Simulation summary

compound, symmetry, theory, result
Tl3YbS3, "P2_1/m, #11", r2SCAN+rVV10, average QTAIM charge of Tl 0.53 e; average QTAIM charge of Yb 1.84 e; average QTAIM charge of S -1.14 e
Mg6RhIr, "Pmm2, #25", DFT (r2SCAN), average QTAIM charge of Mg 1.48 e; average QTAIM charge of Rh -4.19 e; average QTAIM charge of Ir -4.68 e
Sc5RuPt4, "P4/mmm, #123", DFT (r2SCAN), average QTAIM charge of Sc 1.64 e; average QTAIM charge of Ru -1.57 e; average QTAIM charge of Pt -1.66 e
Pt3CuZn2, P4/mmm, DFT (r2SCAN), average QTAIM charge of Pt -0.58 e; average QTAIM charge of Cu 0.40 e; average QTAIM charge of Zn 0.67 e
Pd5Ag2Zn, I4/mmm, DFT (r2SCAN), average QTAIM charge of Pd -0.15 e; average QTAIM charge of Ag 0.10 e; average QTAIM charge of Zn 0.54 e
La2Pd2SiAs, "P-6m2, #187", DFT (r2SCAN), average QTAIM charge of La 1.64 e; average QTAIM charge of Pd -0.86 e; average QTAIM charge of Si -0.64 e; average QTAIM charge of As -0.93 e
CsAcW2O7, "P4/mmm, #123", r2SCAN+U, average QTAIM charge of Cs 0.91 e; average QTAIM charge of Ac 2.30 e; average QTAIM charge of W 2.83 e; average QTAIM charge of O -1.27 e
Ti3Nb2Ga2, "R-3m, #166", DFT (r2SCAN), average QTAIM charge of Ti 1.04 e; average QTAIM charge of Nb -0.27 e; average QTAIM charge of Ga -1.29 e
WMnAl2, "P4mm, #99", DFT (r2SCAN), average QTAIM charge of W -1.29 e; average QTAIM charge of Mn -1.13 e; average QTAIM charge of Al 1.21 e
SrAg4Ga, "Cmmm, #65", DFT (r2SCAN), average QTAIM charge of Sr 1.42 e; average QTAIM charge of Ag -0.35 e; average QTAIM charge of Ga 0.00 e
CsAgUS3, "Cmcm, #63", r2SCAN+rVV10, average QTAIM charge of Cs 0.82 e; average QTAIM charge of Ag 0.28 e; average QTAIM charge of U 2.09 e; average QTAIM charge of S -1.06 e
ErFe4Ge2, "Pnnm, #58", DFT (r2SCAN), average QTAIM charge of Er 1.59 e; average QTAIM charge of Fe 0.03 e; average QTAIM charge of Ge -0.86 e
EuNiB3O7, "Cmme, #67", r2SCAN+U, average QTAIM charge of Eu 2.09 e; average QTAIM charge of Ni 1.36 e; average QTAIM charge of B 2.43 e; average QTAIM charge of O -1.53 e
RbCeMgBr6, "P-31c, #163", r2SCAN+U, average QTAIM charge of Rb 0.88 e; average QTAIM charge of Ce 2.01 e; average QTAIM charge of Mg 1.72 e; average QTAIM charge of Br -0.77 e
CaMgSn2Se4, "P2/m, #10", r2SCAN+rVV10, average QTAIM charge of Ca 1.47 e; average QTAIM charge of Mg 1.67 e; average QTAIM charge of Sn 0.97 e; average QTAIM charge of Se -1.27 e
Pb2GaAlS5, "Cmc2_1, #36", DFT (r2SCAN), average QTAIM charge of Pb 1.10 e; average QTAIM charge of Ga 1.30 e; average QTAIM charge of Al 2.33 e; average QTAIM charge of S -1.17 e